{"formula": "vasilite (Pd₁₆S₇)", "xc": "r2SCAN", "plasma energy [eV]": 1.9, "root mean square Fermi speed [×10⁶ m/s]": 0.18, "coupling weighted logarithmic mean phonon energy [meV]": 12, "coupling weighted root mean square phonon energy [meV]": 18, "lambda times mean square phonon energy [meV²]": 180, "phonon energy below which half of lambda lies [meV]": 10}
{"formula": "DyZn12", "sg": "I4/mmm", "xc": "r2SCAN", "plasma energy [eV]": 5.9, "root mean square Fermi speed [×10⁶ m/s]": 1.08, "states of both spins at Fermi level [per eV per atom]": 0.17, "electron phonon coupling lambda": 0.28, "transport electron phonon coupling": 0.30, "phonon energy below which half of the transport coupling lies [meV]": 12}
{"formula": "ZrSiTe", "sg": "P4/nmm", "xc": "PBEsol+SOC", "plasma energy (a) [eV]": 2.1, "plasma energy (c) [eV]": 1.0}
{"formula": "tetragonal La₅PtSe₄", "sg": "I4/mmm", "xc": "PBEsol+SOC", "plasma energy (a) [eV]": 3.4, "plasma energy (c) [eV]": 2.3}
{"formula": "orthorhombic Y₃Ge₅", "xc": "r2SCAN", "plasma energy (a) [eV]": 2.3, "plasma energy (b) [eV]": 3.6, "plasma energy (c) [eV]": 1.7}
{"formula": "L12 Ni₃Sn", "xc": "PBEsol+SOC", "plasma energy [eV]": 1.7, "root mean square Fermi speed [×10⁶ m/s]": 0.13, "states of both spins at Fermi level [per eV per atom]": 0.78, "electron phonon coupling lambda": 0.11, "transport electron phonon coupling": 0.14, "phonon energy below which half of the transport coupling lies [meV]": 17}
{"formula": "cubic Mg₆Si₂N", "sg": "Fm3̄m", "xc": "r2SCAN", "plasma energy [eV]": 3.4, "root mean square Fermi speed [×10⁶ m/s]": 0.45, "coupling weighted logarithmic mean phonon energy [meV]": 22, "coupling weighted root mean square phonon energy [meV]": 27, "lambda times mean square phonon energy [meV²]": 330, "phonon energy below which half of lambda lies [meV]": 24}
{"formula": "orthorhombic Sr₄GaSi₃", "sg": "Pmm2", "xc": "r2SCAN", "plasma energy (a) [eV]": 2.6, "plasma energy (b) [eV]": 2.8, "plasma energy (c) [eV]": 0.34}